Computed values

compound  symmetry  system  method  mean density of states in a window of roughly ±0.2 eV centred on EF [states/eV per atom]
D019 MoRh3  P63/mmc  -  DFT-PBE  0.846
CoNi2Si6(100)  I4/mmm  thickness t = 3.8 Å  DFT-r2SCAN  0.479